## C40 VSi2 (P6422)
OFR2 results
magnetic moment per atom: 0.0 Bohr magnetons per atom

## Co3O4 (Fd-3m)
r2SCAN results
remark: in its own antiferromagnetic order
magnetic moment per atom: 0.0 Bohr magnetons per atom

## lanthanum ferrite perovskite (Pnma, no. 62)
PBEsol results
magnetic moment per atom: 0.6 Bohr magnetons per atom
experimental value: saturation moment per atom = 0.0088 μB (orthorhombic perovskite, single crystal, in a saturating field, weak ferromagnetic moment of canted antiferromagnet, bulk)

## barium hexaferrite (P63/mmc, no. 194)
PBE0 results
magnetic moment per atom: 0.6 Bohr magnetons per atom
experimental value: saturation moment per atom = 0.622 μB (hexaferrite)